First-principles data

compound & space group & system & theory & result \\
\hline
Ca3GdSb3 & P213 & - & DFT-r2SCAN & mass density 5.08 g/cm³; E$_{compound}$ − E$_{competing}$ phases -17 meV atom⁻¹; cohesive energy per atom 3.83 eV per atom \\
Ba$_2$AuBr$_2$F$_3$ & No. 67 & spin-unpolarized & DFT-r2SCAN & mass density 5.67 g/cm³; cohesive energy per atom 4.48 eV per atom \\
VMo4B14 & R-3m & - & DFT-PBE & mass density 6.10 g/cm³; E$_{compound}$ − E$_{competing}$ phases 31 meV atom⁻¹; cohesive energy per atom 6.59 eV per atom; N(E$_F$) 0.30 per eV per atom \\
Cs$_2$Pd$_3$Se$_4$ & No. 69 & - & r²SCAN+rVV10 & mass density 5.89 g/cm³; E$_{compound}$ − E$_{competing}$ phases -77 meV atom⁻¹; cohesive energy per atom 3.71 eV per atom \\